DFT results

Calculations on a (110) slab of SrCa (P4/mmm) (11.5 Å thick layer) with DFT (PBE) yield an E_vac − EF of 2.53 eV.